{"compound": "Fe3CdO4", "space_group": "R-3m", "method": "DFT (PBEsol)", "net magnetic moment [μB per atom]": 0.0}